zinc-blende SiGe [F-43m], C on Si's site next to interstitial H, an ordered alloy, charge 0, C3v symmetry by HSE06 at r2SCAN's lattice → H-C bond distance at the defect in the 64-site cell with one k-point 1.105 Å
3C-CSi, (B_Si + H_i) complex, 3C, q = 0, C_3v by PBEsol at r2SCAN's lattice → H-C bond distance at the defect site 1.101 Å, B-H bond distance at the defect site 1.548 Å